First-principles data

Crystal & Space group & Case & observed & Functional & Remark & Result \\
\hline
monoclinic Li2LuBiTe4 & P2/m, monoclinic & - & - & PBEsol & - & ε(0) 37 \\
triclinic ordered AlTeBr0.25Cl0.25I0.5 & P1, triclinic & - & - & r2SCAN+D3(BJ) & - & volume 35 Å^3/atom \\
tetragonal K2Ba2BiSb & P-4m2, tetragonal & - & - & PBEsol & without LO-TO splitting & top zone-centre optical mode 127 cm^-1 \\
HfTi3N4Br4 & Pm & - & - & rVV10 & - & reciprocal of the direction-averaged inverse hole effective mass 0.975 m₀; isotropic shear modulus μ (Hill approximation) 22.27 GPa; VRH Young's modulus 58.94 GPa; frequency of the highest optical mode at Γ in the computed cell 684.3 cm^-1; enthalpy of mixing ΔH_mix from the R-3m end members TiNBr and HfNBr 12.18 meV atom⁻¹; polycrystalline Poisson's ratio ν (Hill average) 0.323 \\
B11 TiAg & P4/nmm, tetragonal & - & - & optB88-vdW & - & lowest optical phonon frequency at Γ (imaginary shown as negative) 89.03 cm^-1 \\
LaN & I-43m & - & - & SOGGA & - & computed energy gap 0.7 eV \\
rhombohedral Cu3SbTeS3 & R3m, rhombohedral & - & - & PBEsol & - & volume 21 Å^3/atom \\
cubic PtAu & Pm-3m, cubic & - & - & r2SCAN & - & mass density 19.83 g/cc; average distance from each atom to its closest neighbor 2.773 angstrom; unit cell dimension a 3.202 angstrom; mean bond length between the Au site and its 8 nearest neighbours 2.773 angstrom \\
BeGa2SiN4 & I-42m & on the lattice of BeAl2SiN4 & - & OFR2 & - & computed Eg (direct) 3.670 eV \\
orthorhombic Zr2TiCo6Ge3 & Immm, orthorhombic & - & - & r2SCAN & - & volume 13 Å^3/atom \\
bcc molybdenum & - & under uniaxial strain of -1.5% in the [001] direction & unstrained Mo (Im-3m): resistivity 5.17 μΩ cm (273 K) & PBEsol & - & ρ(300 K) 5 micro-ohm cm \\
orthorhombic RbCa2TaO5 & Immm, orthorhombic & - & - & PBEsol & doubtful & reciprocal of the direction-averaged inverse hole effective mass 1.990 m₀ \\